Computed values

La2ZnSn (Pmm2) | HSE06 | density of states within about 0.2 eV of the Fermi energy 0.453 states/eV per atom | average vF 3.253 10⁵ m/s | Hill shear modulus 24.74 GPa | Hill-averaged Young's modulus 63.35 GPa | Poisson's ratio (Hill) 0.280 | longitudinal wave velocity of the polycrystalline aggregate 3.494 km s⁻¹
YPdGa6 (P4/mmm) | optPBE-vdW (remark: doubtful) | density of states within about 0.2 eV of the Fermi energy 0.309 states/eV per atom
TaNb2SiC4 (P3m1) | rev-vdW-DF2 | density of states within about 0.2 eV of the Fermi energy 0.486 states/eV per atom
YTiMoIr2 (I-4m2) | PBEsol+SOC | density of states within about 0.2 eV of the Fermi energy 0.715 states/eV per atom